Ce1 Cr1 N2 (space group Pnma, orthorhombic); PBEsol; atomic volume: 12 Å3/atom
Co4 Si7 Ti4 (space group I4/mmm, tetragonal); r2SCAN; atomic volume: 13 Å3/atom